Simulation summary

ωB97X-D3(BJ) run on Ni(tmeda)Cl2 + Cl → Ni(CH3N(CH2)CH2CH2N(CH3)CH3)Cl2 + HCl in the gas phase, tmeda: tetramethylethylenediamine finished: r(Cl–H) for the bond formed in the second product = 1.28 Å, Mayer bond order of the new Cl-H bond in the second product = 0.99, q_Hirshfeld(Cl) in product 2 = -0.13 e